## reaction MoH2Cp2* → MoH2(Cp)* + (Cp)* on Si-terminated tetragonal MoSi2(112) precovered with 7.3 H per nm², 1.65 nm² cell
rev-vdW-DF2 results
remark: the surface itself rearranges; the layer rearranges into a higher form than its reference, and a lower one may exist; DFT didn't follow the whole path
length of the breaking Mo-C bond in the transition state: 2.75 Å
absolute value of the transition-state imaginary frequency, frozen slab: 42 cm⁻¹
total net Bader charge of the adsorbed species in the TS geometry: -0.65 e
E_ZPE(TS) − E_ZPE(IS): -0.07 eV

## reaction MoCp2* → Mo(Cp)* + (Cp)* on Si-terminated Mo5Si3(110)
rev-vdW-DF2 results
remark: the barrier may be far too high, as the path may not begin at the reactant's lowest pose; the saddle is mainly another motion than the bond's breaking
length of the breaking Mo-C bond in the transition state: 2.35 Å
absolute value of the transition-state imaginary frequency, frozen slab: 575 cm⁻¹
total net Bader charge of the adsorbed species in the TS geometry: 0.01 e
E_ZPE(TS) − E_ZPE(IS): -0.07 eV